Calculated properties

Compound	Space group	Case	Method	Work function [eV]
(110) AlPdZr2 surface	P4/mmm	10.6 Å film	DFT-r2SCAN	3.88
(001) Ni2Ir surface	I4/mmm	15.4 Å film	rVV10	5.12
(10-10) LuNaO2 surface	R-3m	4.8 Å film	DFT-PBEsol	3.51
InZn2Hf3	-	thin (101)-oriented layer, about 12 Å thick ({301} on the underlying tetragonal axes)	HSEsol	4.05